[LDA] Sr2Ag2MnO2Se2 (I4/mmm): theoretical VBM–CBM gap = 0.00 eV